Computed values

hybrid DFT (HSE06) run on CuAu-I Ga0.5Al0.5As, Ag_Ga center, an ordered alloy (remark: a charge may not be stable) finished: highest stable charge = 1 e
r²SCAN+rVV10 run on clean C54-TiSi2(001), C atom (in C2H6In; bonded to 3 H and In) of reacted InMe3 (split into C2H6In (on Si and Ti) and CH3 (on Si)), coverage 0.64 per nm² (remark: the thin slab distorts; the surface is metastable, as it has a lower form; other products may be lower) finished: bond length C-H = 1.09 Å, bond length C-In = 2.16 Å, height above the adsorbate-free surface's top heavy atom = 4.0 Å
DFT (r2SCAN) run on B at the Rh/TiN coincidence phase boundary with (111) planes facing each other and N-terminated TiN, one solute atom per 1.00 nm², matched at 16:13 surface cells, rotated by 13.9°, TiN strained by -0.4% and -0.4% (remark: not checked against measurements; an idealized interface, with no sites tried inside the TiN) finished: segregation energy from an interstitial site in bulk Rh (negative if bound) (most stable site) = -0.16 eV
HSE06 on r²SCAN geometries run on a-InGaZnO4 (cooling rate 3 K/ps), Ga atom (bonded to 5 O; to 6 O without the defect; 2.27 Å from the defect) at an O vacancy (charge +2; the missing O was bonded to 2 In and 2 Ga; nearest metals Ga at 2.0 Å, Ga at 2.3 Å, In at 2.5 Å, In at 2.5 Å and Ga at 3.0 Å) (remark: such values missed their lab check; a learned potential made the glass) finished: quadrupole coupling C_Q of ⁷¹Ga = 13.7 MHz
transition-state theory on r²SCAN+rVV10 run on amorphous SiO2 with 4.1 OH per nm², MoCl5 adsorbed on a full inhibitor layer of (dimethylamino)trimethylsilane (bound by SiMe3(NMe2) + H* → SiC3H9* + C2H7N; 2.8 per nm²), 1.45 nm² cell (remark: not checked against measurements; one patch of a glass that a learned potential made; the slab has a lower form; with estimated vibrations) finished: log10 of the rate constant of molecular desorption in s⁻¹ (250 °C) = 12.5
PBEsol on HSE06 geometries run on wurtzite GaN, V_Ga-F_N pair, charge +1, spin 1, about Cs symmetry (remark: the ground state is unsure) finished: net spin on all the F atoms = 0.00 electrons, net spin on all the Ga atoms = 0.01 electrons, net spin on all the N atoms = 1.99 electrons
CCSD(T)//PBE0-D3(BJ) run on the gas-phase reaction AlMe2(OEt) → AlMe2(OH) + C2H4 (remark: not checked against measurements) finished: reaction enthalpy at 298 K = 46.3 kJ/mol
transition-state theory on optB88-vdW//r²SCAN+rVV10 run on Mo(110) (clean surface), bis(acetylacetonato)dioxomolybdenum adsorbed, 1.54 nm² cell (remark: not checked against measurements; the adsorbed molecule has a nearly broken bond) finished: Arrhenius activation energy of molecular desorption (250 °C) = 5.70 eV, log10 of the rate constant of molecular desorption in s⁻¹ (150 °C) = -45.5, log10 of the rate constant of molecular desorption in s⁻¹ (250 °C) = -32.5, log10 of the rate constant of molecular desorption in s⁻¹ (350 °C) = -23.7, log10 of the rate constant of molecular desorption in s⁻¹ (450 °C) = -17.3
LAK + Boltzmann transport run on Si-terminated fluorite NiSi2(111) under a thin melt-quenched Si3N4 layer, layer of 51 atoms per nm², mean of 2 samples, cut with its top layer 0.78 Å above the next (Ni) layer, 151 Å² surface cell (remark: the same calculation in r2SCAN missed its lab check on pure metals; a learned potential made the layer) finished: diffuseness 1 - p of electron scattering (share of drift momentum lost, 0 if specular) = 0.747, added resistivity times thickness per surface of a thick film = 23.41 μΩ cm nm
r²SCAN+rVV10 run on amorphous Si42C10O64 cell representing H-free SiOC with 9 at.% C, reaction Si-O + HCl → Si-Cl + H-O of one molecule with one Si-O bond, at one 1.7 Å bond picked for a low transition state, with the attacked Si bonded to 3 O and 1 C, and the leaving O to 2 Si at an angle of 125° to the bond, with the molecule beside it, before it reacts (remark: the glass is a bond-switching model) finished: Bader charge of the attacked Si = 3.10 e, Bader charge of the leaving O = -1.62 e, Bader charge of the molecule's Cl = -0.35 e, Bader charge of the transferred H = 0.35 e
LAK on r²SCAN geometries run on amorphous Ga-Zn-O with Ga:Zn = 2:1, O atom (bonded to 3 Ga; 3.66 Å from the defect) at an O vacancy holding two H (charge +2; as one H on metal and a hydroxyl; the missing O was bonded to 3 Ga; nearest metals Ga at 1.6 Å, Ga at 2.0 Å, Ga at 2.3 Å, Zn at 3.1 Å and Ga at 3.2 Å) (remark: such values missed their lab check; a learned potential made the glass) finished: quadrupole coupling C_Q of ¹⁷O = 5.14 MHz
ωB97M-V/C-PCM//B3LYP-D4 run on silicon nitride wet-etch step in which H2O cleaves the Si-N bond of the model cluster Si(NH2)3-N(SiH3)2 in aqueous solution, 3 further explicit waters, in pure water, associative path (remark: this method missed its lab check; probably overstates the barrier, as another protonated group would leave first; ωB97M-V's Si-N barriers are far below those from measured etch rates) finished: Gibbs energy barrier at 25 °C (largest rise from the reactants or any minimum reached first, even off the path) = 88.6 kJ/mol, log10 of the Eyring rate per bond in s⁻¹ (25 °C, in pure water) = -2.7
ωB97M-V//PBE0-D3(BJ) run on gas-phase reaction AlH2(vinyl) → AlH2 + vinyl (remark: not checked against measurements) finished: bond dissociation enthalpy at 298 K = 390.1 kJ/mol, Gibbs energy of reaction at 298 K and 1 bar = 343 kJ/mol, Gibbs energy of reaction at 500 K and 1 bar = 310 kJ/mol, Gibbs energy of reaction at 700 K and 1 bar = 278 kJ/mol
ωB97M-V//PBE0-D3(BJ) run on gas-phase reaction Hf(NMe2)3(O2CH) → HfH(NMe2)3 + CO2 (remark: not checked against measurements) finished: activation enthalpy at 298 K (one step) = 181.7 kJ/mol, Gibbs energy of activation at 298 K and 1 bar (one step) = 182 kJ/mol, Gibbs energy of activation at 500 K and 1 bar (one step) = 182 kJ/mol, Gibbs energy of activation at 700 K and 1 bar (one step) = 182 kJ/mol
HSE06-D3(BJ)//r²SCAN+rVV10 run on amorphous Si3N4 film surface with NH2 and NH site densities of 4.3 and 4.3 nm⁻², respectively, reaction [C2H3O2]* + Ru(cymene)(chd) → [C2H3O2]Ru(cymene)* + chd (Ru(cymene)(chd) = (1,3-cyclohexadiene)(p-cymene)ruthenium) at a full inhibitor layer of acetic acid (bound by AcOH + NH2* → C2H3O2* + NH3; 4.3 per nm²), less one molecule per cell,, 1.16 nm² cell (remark: not checked against measurements; its edge-sharing tetrahedra may be unusually reactive; one patch of a glass that a learned potential made; the slab has a lower form) finished: reaction energy (from the separated reactants to the separated products) = 1.41 eV
HSE06-D3//r²SCAN+rVV10 run on H2O adsorbed on 4H-SiC(0001) with monolayer OH termination of the top Si atoms, coverage 1.02 per nm², intact (remark: not checked against measurements; an idealized termination) finished: adsorption energy (negative if bound) = -0.44 eV
HSE06-D3(BJ)//r²SCAN+rVV10 run on fluorinated anatase TiO2(101), with 10.3 F per nm², reaction Ti* + 4 F* + 3 CH4(g) → Ti vacancy + TiF(CH3)3(g) + 3 HF(g) at a top Ti atom (originally bonded to 4 O and 2 F), 1.16 nm² cell (remark: r2SCAN+rVV10 missed its lab check on which materials etch) finished: overall reaction energy per atom removed = 10.04 eV
hybrid DFT (HSE06) run on nitrogen substituting for selenium in a free-standing black-phosphorus-like puckered SnSe monolayer (remark: such sites, shapes and spins missed their lab check) finished: net spin moment (charge -1) = 0.0 μB, distance from the N atom to its nearest neighbour, Sn (charge -1) = 2.09 Å, Bader charge of the N atom (charge -1) = -1.60 e, net spin moment (charge -2) = 1 μB, distance from the N atom to its nearest neighbour, Sn (charge -2) = 2.17 Å, Bader charge of the N atom (charge -2) = -1.62 e
ωB97X-D3(BJ) run on gaseous Al(iPr)Cl2⁺, doublet, cation of: dichloro(isopropyl)aluminium finished: zero-point energy = 2.570 eV
rev-vdW-DF2//r²SCAN+rVV10 run on m-ZrO2(-111) hydroxylated with 4.5 bridging OH nm⁻², tetrakis(dimethylamido)hafnium adsorbed on a full inhibitor layer of acetic acid (bound by AcOH + OH* → C2H3O2* + H2O; 4.5 per nm²), less one molecule per cell,, 1.33 nm² cell (remark: not checked against measurements) finished: molecular adsorption energy (negative if bound) = -0.78 eV
DD-PBE0 run on H interstitial in amorphous In-Ga-Zn-O (In:Ga:Zn = 4:1:1) (remark: a learned potential made the glass; the activation energy is too high, to judge by measurements) finished: standard deviation over samples of the long-range migration barrier from the deepest site (charge +1) = 0.23 eV
PBE0-D3(BJ)//ωB97X-D3(BJ) run on gaseous SnH2I2, name: dihydridodiiodotin (remark: not checked against measurements) finished: vertical ionization energy = 9.22 eV, adiabatic ionization energy = 8.97 eV, adiabatic electron affinity = 1.83 eV
DFT (r2SCAN) run on zinc blende Al0.75Sc0.25N with La on 16.7% of the cation sites, stress-free, one quasi-random Al28Sc12La8N48 cell (remark: not checked against measurements) finished: energy relative to the wurtzite phase = 80.8 meV per formula unit
TASK on r²SCAN geometries run on GaN:Be (P63mc, [Be] = 2.7×10²¹ cm⁻³, 6.25% of Ga sites), periodic array of neutral dopants, at the undoped r2SCAN lattice, no spin-orbit coupling (remark: the same calculation in HSE06 missed its lab check) finished: optical effective mass of the holes = 1.46 m_e, unscreened plasma energy = 1.61 eV